DFT results

Task: estimate the DFT-r2SCAN result for Ba2Mn3CdAs4 (C222, no. 21).
Answer: energy of formation -0.91 eV per atom

Task: estimate the DFT-r2SCAN result for RhPSe (P2_13, no. 198).
Answer: energy of formation -0.74 eV per atom